{"compound": "ScCu₅", "space_group": "P6/mmm", "method": "HSE06", "density of states within about 0.2 eV of the Fermi level [states/eV per atom]": 0.443}
{"compound": "Au₇Sn", "space_group": "Fm3̄m", "method": "HSE06", "density of states within about 0.2 eV of the Fermi level [states/eV per atom]": 0.269}
{"compound": "YFe₂GeSi", "space_group": "I4mm", "system": "-0.75% equibiaxial strain in (001)", "method": "PBEsol", "density of states within about 0.2 eV of the Fermi level [states/eV per atom]": 0.959, "spin polarisation near the Fermi level [%]": -39.68, "largest spin moment on one atom [μB]": 0.414, "energy relative to the unstrained cell [meV/atom]": 1.050, "mean in-plane stress, positive in tension [GPa]": -1.046}
{"compound": "NiFe₅", "space_group": "P2/m", "method": "PBEsol+SOC", "density of states within about 0.2 eV of the Fermi level [states/eV per atom]": 1.022, "largest spin moment on one atom [μB]": 2.535, "largest orbital moment on one atom, in size [μB]": 0.061}
{"compound": "WPtRu", "space_group": "P4/nmm", "method": "HISS+SOC", "density of states within about 0.2 eV of the Fermi level [states/eV per atom]": 0.434}
{"compound": "RuCu₂Al₄", "space_group": "I4/mmm", "method": "rSCAN", "density of states within about 0.2 eV of the Fermi level [states/eV per atom]": 0.449}
{"compound": "Ag₅Y", "space_group": "P4/mmm", "method": "r2SCAN", "density of states within about 0.2 eV of the Fermi level [states/eV per atom]": 0.359, "Drude plasma energy (mean over directions) [eV]": 5.807, "Drude plasma energy (in the basal plane) [eV]": 5.480, "Drude plasma energy (along c) [eV]": 6.411, "resistivity times mean free path, ρλ (mean over directions) [10⁻¹⁶ Ω m²]": 12.69, "resistivity times mean free path, ρλ (in the basal plane) [10⁻¹⁶ Ω m²]": 14.33}
{"compound": "V₃Mo₂Rh", "space_group": "P4/mmm", "method": "SG4", "density of states within about 0.2 eV of the Fermi level [states/eV per atom]": 0.846}